Computed values

Task: estimate the PBEsol on r2SCAN geometries result for Si on Ni's site at the antiphase boundary on (112) in NiAl in Pm-3m (with a shift of 1/2[11-1]) (remark: not checked against measurements; may be too low, as whole planes slid).
Answer: segregation energy (on the site nearest the fault plane, negative if bound) -1.200 eV

Task: estimate the RPBE//r2SCAN+rVV10 result for the reaction N2H4 → NH2* + NH2* (dissociative adsorption) on pristine W(110) surface (1.13 nm² surface cell) (remark: not checked against measurements).
Answer: adsorption energy before reaction (negative if bound) -1.02 eV, reaction energy (from the separated reactants to the product) -3.21 eV and reaction energy (from the separated reactants to the product, at the best site found) -3.63 eV